DFT results

PET-OMat-S (machine-learned potential) run on Zn2HgSe3 (Cc), (010) surface plane, 6.2 Å film finished: E_surf = 0.2 J m⁻²
PBEsol run on PtSrSb (P-6m2), (11-20) surface plane, 11.3 Å film finished: E_surf = 1.0 J m⁻²
PBEsol run on CrTi4Ge3 (I4/mcm), (101) surface plane, 6.6 Å film (remark: doubtful) finished: E_surf = 2.1 J m⁻²
PBEsol run on alpha-WP2, (110) surface plane, 8.7 Å film finished: E_surf = 1.6 J m⁻²
LDA run on Ag2BaGeS4 (I222), (001) surface plane, 15.9 Å film (remark: doubtful: it includes the strain energy of another functional's geometry) finished: E_surf = 0.4 J m⁻²
EAM (force field) run on PdPt4Zr (Cmcm), (010) surface plane, 5.9 Å film finished: E_surf = 1.7 J m⁻²
PET-OMAD-S (machine-learned potential) run on Ga2Zn3Ag3 (C2/m), (010) surface plane, 6.8 Å film finished: E_surf = 1.0 J m⁻²
PET-OMat-S (machine-learned potential) run on Sr2AuIn3 (Cm), (010) surface, 4.9 Å film finished: E_surf = 0.6 J m⁻²